{"formula": "Cs2Rb2AsI", "sg": "Cm", "xc": "r²SCAN", "ΔE_mix vs. R-3m Cs4AsI and R-3m Rb4AsI [meV/atom]": 6.911}